Simulation summary

When ClF3 adsorbed on bare bixbyite Y2O3(111) (coverage 0.52 per nm², reacted: split into F2Cl (on Y) and F (on Y), 1 Cl-F bond opened) is calculated with r2SCAN+rVV10 (remark: the gap nearly closes, so it's sensitive to the cell and method), the nonlocal dispersion contribution to the adsorption energy is -0.28 eV.